Compound & Symmetry & System & Method & Remark & Surface formation energy [J/m2] \\
\hline
In3Al2P5 & I-4m2 & (100) surface, 6.1 Å film & r²SCAN & doubtful: it includes the strain energy of another functional's geometry & 0.9 \\